{"compound": "Ag2InGaBr4I4", "space_group": "P1", "method": "HSE06", "remark": "doubtful: it includes the strain energy of another functional's geometry", "mixing enthalpy with respect to P1 AgGaBr2I2 and P1 AgInBr2I2 [meV per atom]": 0.482}